crystal & system & functional & remark & result \\
\hline
the reaction SiCl3* → SiCl2* + Cl* on Si-terminated hexagonal MoSi2(10-11) & - & harmonic transition-state theory on r²SCAN+rVV10//rev-vdW-DF2 & the same calculation in rev-vdW-DF2 missed its lab check on barriers; the saddle is mainly another motion than the bond's breaking & log10 kf(200 °C) in s⁻¹ 9.0; log10 kf(300 °C) in s⁻¹ 9.6; log10 kf(400 °C) in s⁻¹ 10.0; base-10 logarithm of the per-site reverse rate constant in s⁻¹ at 300 °C and unit coverages 1.4 \\
gas-phase dissociative electron attachment e⁻ + ZnEt(CF3) → Zn(CF3)⁻ + C2H5 & - & PBE0-D3(BJ)//ωB97X-D3(BJ) & not checked against measurements & thermodynamic energy threshold E_thr at 0 K 1.12 eV \\
an intermediate of the gas-phase ligand exchange CuCl + Al(C2H5)3 → Cu(C2H5) + Al(C2H5)2Cl & singlet, with both the old and the new bonds & PBE0-D3(BJ)//ωB97X-D3(BJ) & not checked against measurements & ΔH(298 K) relative to separated reactants -162.0 kJ/mol \\
clean (0001) surface of ruthenium & reaction C2H3O2* + H2 → AcOH + H* at a full inhibitor layer of acetic acid (bound by AcOH → C2H3O2* + ½ H2; 7.6 per nm²), 1.57 nm² cell & rev-vdW-DF2//r²SCAN+rVV10 & r2SCAN+rVV10 missed its lab check on layers' densities and losses; includes a rearrangement of the surface & activation barrier from the adsorbed state 1.44 eV \\
free-standing (111) slab of polar orthorhombic (Pca21) Hf0.5Zr0.5O2 with 3 cation layers & polar axis c, Hf and Zr in alternate planes, with 4 × (O replaced by 2 F) on each face per 45 Å² cell & r²SCAN+rVV10 & not checked against measurements; it may have no barrier to the lower form; only metastable & mean bond length of F bound to 1 cation (at the polarization's positive face) 1.89 Å; mean Bader charge of F bound to 1 cation (at the polarization's positive face) -0.66 e; ⟨M–F⟩ bond length of 2-coordinated F at the positive polar (P⁺) termination 2.14 angstrom; avg. Bader charge of F (CN = 2, +P surface) -0.72 e; ⟨M–F⟩ bond length of 3-coordinated F at the positive polar (P⁺) termination 2.25 angstrom; avg. Bader charge of F (CN = 3, +P surface) -0.78 e \\
gas-phase silylation reaction SiF4 + SiH4 → SiH3SiF3 + HF & - & ωB97M-V//ωB97X-D3(BJ) & not checked against measurements & enthalpy barrier at 298 K with respect to the free reactants on the singlet potential energy surface 289.7 kJ/mol \\
free-standing graphene with a six-atom hole (one ring) whose 6 rim atoms are replaced by N & in a periodic sheet of 66 atoms & r²SCAN+rVV10 & - & work function 4.77 eV \\
adatom of calcium on the C15 Al2Ca(311) surface with calcium as the outermost layer & ideal cut, lowest-energy termination & r²SCAN + transition-state theory with r²SCAN vibrations & this method missed its lab check on pure metals' adatoms; uses lower magnetic states in which it wasn't relaxed; this ideal face wouldn't be stable in equilibrium & base-10 logarithm of the defect diffusion coefficient (cm²/s) parallel to [0-11] at 300 °C -9.5; log10 of the mass-transfer surface diffusivity δs·Ds in cm^3/s along [0-11] at 100 °C, stoichiometric composition -25.7; log10 of the mass-transfer surface diffusivity δs·Ds in cm^3/s along [0-11] at 300 °C, stoichiometric composition -19.7; log10 of the mass-transfer surface diffusivity δs·Ds in cm^3/s along [0-11] at 400 °C, stoichiometric composition -18.1 \\
the reaction BH2F* → BH2* + F* on Mo(321) & - & r²SCAN+rVV10//rev-vdW-DF2 & not checked against measurements & surface reaction energy ΔE, each adsorbate in its own cell -1.44 eV \\
oxidation of the Si-Si linkage in Si(SiH3)2(OH)-SiH3 (a molecular model of silicon) in aqueous media with Cl2 as the oxidant & 3 further explicit waters, etchant at 1 mol/L, one-step oxidation & PBE0-D3(BJ)/SMD//B3LYP-D4 & this method missed its lab check & Gibbs free energy barrier at 25 °C (largest rise from the reactants or any preceding minimum) 49.6 kJ/mol; log10(k_Eyring/s⁻¹) per bond at 25 °C with 1 mol/L etchant 4.1 \\
Si-terminated HfSi(210) slab with CH3O adsorbed (bulk axes b < c < a) & - & rev-vdW-DF2 & - & shortest adsorbate-to-substrate O–Hf bond distance 1.90 angstrom; r(C–H) within the adsorbate 1.10 angstrom; r(C–O) within the adsorbate 1.40 angstrom \\
TiN(100) (clean surface) & MoF6 adsorbed on a full inhibitor layer of bis(dimethylamino)dimethylsilane (bound by SiMe2(NMe2)2 → SiC4H12N* + C2H6N*; 1.1 per nm²), 1.78 nm² cell, gas at 10 Pa & transition-state theory on r²SCAN+rVV10 & not checked against measurements; its electronic state is in doubt; with estimated vibrations & log10(θ) at adsorption-desorption equilibrium for the intact molecule, 400 °C, reactions ignored 0.0 \\
hydrogen-free silicon oxycarbide glass with 9 atomic percent carbon (simulated as Si42C10O64) & one CH4 molecule, at one cell's bottleneck, in a ring of 8 Si, 2 C and 6 O atoms, centred 1.42 Å from the nearest atom of the undisturbed glass, closest contact H to O 2.03 Å, at the transition state & r²SCAN+rVV10 & the glass is a bond-switching model & net charge of the molecule from Bader analysis 0.01 e; longest molecular bond length 1.087 angstrom; max. atomic displ. (host atoms) 1.15 angstrom; energy cost of deforming the glass 2.64 eV \\
a-InGaZnO4 & O atom (bonded to 3 In and 1 Zn; 2.82 Å from the defect) at an O vacancy (charge 0; the missing O was bonded to 1 In and 2 Zn; nearest metals Zn at 1.9 Å, In at 1.9 Å, Zn at 2.3 Å, Ga at 2.8 Å and Ga at 3.0 Å) & HSE06 on r²SCAN geometries & such values missed their lab check; a learned potential made the glass & oxygen-17 quadrupolar coupling C_Q -3.00 MHz \\
Cl⁻ + SeH⁺ ion-pair channel of gas-phase SeHCl under electron impact & - & r²SCAN-D4//ωB97X-D3(BJ) & not checked against measurements & thermodynamic energy threshold E_thr at 0 K 8.78 eV \\
gaseous Co(tmeda)(CH3O)Cl & tmeda: tetramethylethylenediamine & ωB97M-V//ωB97X-D3(BJ) & - & lowest-energy spin multiplicity 4 \\